the aqueous oxidation of the Si-H bond of Si(GeH3)(SiH3)(OH)-H (a cluster model of SiGe) by H2O2, 3 further explicit waters, etchant at 1 mol/L, multistep oxidation; LC-ωPBE-D3(BJ)/SMD//B3LYP-D4 (remark: this method missed its lab check); free energy of activation ΔG<sub>act</sub> (25 °C, max. rise from reactants or any prior minimum) 145.1 kJ mol⁻¹; log10(k<sub>Eyring</sub>/s⁻¹) per bond at 25 °C with 1 mol/L etchant -12.6
the aqueous oxidation of the Ge-Si bond of GeH2(SiH3)-SiH3 (a cluster model of SiGe) by H2O2 with NH3, 3 further explicit waters, etchant at 1 mol/L, its parts already together, an alternative to the lowest path found, multistep oxidation; PBE0-D3(BJ)/SMD//B3LYP-D4 (remark: this method missed its lab check; ωB97M-V's barriers for Ge and SiGe are far above those from measured etch rates); free energy of activation ΔG<sub>act</sub> (25 °C, max. rise from reactants or any prior minimum) 72.4 kJ mol⁻¹
water attack on a Si(OH)<sub>3</sub>-CH<sub>2</sub>SiH<sub>3</sub> cluster representing SiC or SiCO with Si–C bond rupture in aqueous medium, 3 additional explicit water molecules, pure water, associative mechanism; r²SCAN-D4/SMD//B3LYP-D4 (remark: this method missed its lab check); free energy of activation ΔG<sub>act</sub> (25 °C, max. rise from reactants or any prior minimum) 166.6 kJ mol⁻¹; log10 of the pseudo-first-order Eyring rate constant per bond in s⁻¹ at 25 °C in pure water -16.4
the aqueous cleavage of the Si-N bond of Si(NH2)2(OH)-NH2 (a cluster model of silicon nitride) by acid hydrolysis with H3O⁺, 3 further explicit waters, etchant at 1 mol/L, associative path; DLPNO-CCSD(T)/CBS//B3LYP-D4 plus ωB97M-V/SMD solvation (remark: this method missed its lab check; ωB97M-V's Si-N barriers are far below those from measured etch rates); free energy of activation ΔG<sub>act</sub> (25 °C, max. rise from reactants or any prior minimum) 37.4 kJ mol⁻¹; log10(k<sub>Eyring</sub>/s⁻¹) per bond at 25 °C with 1 mol/L etchant 6.2